First-principles data

hybrid DFT (HSE06) gives Rb4AgCu3F12 (I4/mmm) a computed band gap E_g of 0.46 eV.
DFT (r2SCAN) gives cubic Ca8PtN4 (F-43m) a linear pressure coefficient of E_g of -7.3 meV/GPa, a computed dE_g/d ln V of 0.39 eV, a computed derivative of the smallest direct gap with respect to ln V of 0.87 eV and a hydrostatic bulk modulus of 53.1 GPa.
DFT (r2SCAN) gives Ti6PtSn (Pm-3) an average partial charge on titanium by Bader partitioning of 0.77 e, an average partial charge on platinum by Bader partitioning of -2.84 e and an average partial charge on tin by Bader partitioning of -1.75 e.
DFT (r2SCAN) predicts that rhombohedral Sc4Pd2Ga (R-3m) has a product of resistivity and electron mean free path along the least favourable axis of 20.7 ×10⁻¹⁶ Ω m².
DFT (r2SCAN) predicts that monoclinic Mg3Hf2NbN6 (C2/m) has a single-crystal elastic constant C11 of 345 GPa, a single-crystal elastic constant C12 of 112 GPa, a single-crystal elastic constant C13 of 135 GPa, a single-crystal elastic constant C22 of 470 GPa, a single-crystal elastic constant C23 of 72.8 GPa and a single-crystal elastic constant C33 of 403 GPa.
DFT (r2SCAN) predicts that tetragonal Sr2CuGe2O7 (P-421m) has a linear pressure coefficient of E_g of -19.6 meV/GPa, a computed dE_g/d ln V of 1.65 eV, a computed derivative of the smallest direct gap with respect to ln V of 1.63 eV, a fractional change in magnetic moment per fractional change in volume of 0.01 and a hydrostatic bulk modulus of 84.1 GPa.
hybrid DFT (HSE06) predicts that orthorhombic BaVN2 (Cmce) has a computed smallest direct gap of 1.31 eV and a computed band-gap energy (incl. SOC) of 1.19 eV.
r²SCAN+rVV10 shifted to the HSE06 gap predicts that orthorhombic C6H6FN (Pca21) has a photon energy at which the direct absorption coefficient reaches 1 μm⁻¹ of 3.78 eV, a computed blueshift of the absorption onset from the bandgap of 0.14 eV, a photon energy at which the direct absorption coefficient reaches 10 μm⁻¹ of 4.19 eV, an α at 589 nm (direct transitions only) of 0.00 per μm and an ideal PCE at 0.5 μm absorber thickness (direct transitions only) of 0.4 %.
DFT (r2SCAN) predicts that monoclinic La2Ir2Ge (C2/c) has a Ge quadrupolar coupling constant C_Q (absolute value) of 12.8 MHz and a highest-frequency Ge NQR line of 2.13 MHz.
r²SCAN+U gives orthorhombic Cu2CdO3 (Pmmn) a hull distance of 37 meV/atom and a density ρ of 6.80 g/cm^3.
r²SCAN+U gives monoclinic Ba2BiPuO6 (C2/m) a plutonium 6d occupation number per atom of 1.7, a centroid of the occupied Pu 6d PDOS (E_VBM = 0) of -3.40 eV, a plutonium 5f occupation number per atom of 4.7, a centroid of the occupied Pu 5f PDOS (E_VBM = 0) of -1.76 eV, an oxygen 2p occupation number per atom of 5.0 and a centroid of the occupied O 2p PDOS (E_VBM = 0) of -2.46 eV.
DFT (r2SCAN) predicts that CaFe2P2 (I4/mmm) has an abs. cross section per particle volume (small sphere in water, 400–700 nm) of 19 μm²/μm³ and an abs. cross section per particle volume (small sphere in water, 700–1350 nm) of 4.8 μm²/μm³.